{"compound": "surface reaction SiCl2_ads → SiCl_ads + Cl_ads on CoSi(100), Co/Si termination", "method": "RPBE//rev-vdW-DF2", "remark": "the saddle has no imaginary mode on a rigid slab", "transition-state energy relative to the adsorbed reactant [eV]": 0.19, "transition-state level on the energy profile, with the gas-phase reactant as zero [eV]": -1.36}
{"compound": "splitting of surface-bound C2H4 into 2 surface-bound CH2 fragments on aluminum-terminated RuAl(100)", "method": "rev-vdW-DF2", "remark": "this method missed its lab check", "transition-state energy relative to the adsorbed reactant [eV]": 2.17, "transition-state level on the energy profile, with the gas-phase reactant as zero [eV]": 1.23}